When a Ge dangling bond (backed by three Si) with N in place of the Ge near the interface of SiO2 on relaxed Si0.75Ge0.25(001) (0.6 Å into the Si0.75Ge0.25 from interface 2) is calculated with HSE06 hybrid DFT (remark: one site in one model; this method missed its lab check), the isotropic HFCC (29Si) of the atom with the largest spin population, charge state -1 is -421.4 MHz.